First-principles data

At the DFT (r2SCAN) level, MgCdSe2 [Cm] shows a mean atomic volume of 28 Å^3/atom.
At the DFT (r2SCAN) level, LaSc₃ [P6̄m2] shows a formation energy of 0.1 eV per atom.